{"compound": "YCrOTe2", "space_group": "C2/m, monoclinic", "method": "r²SCAN", "average Bader volume of Y [Å^3]": 14.5, "average Bader volume of Cr [Å^3]": 11.6, "average Bader volume of O [Å^3]": 13.2, "average Bader volume of Te [Å^3]": 34.4}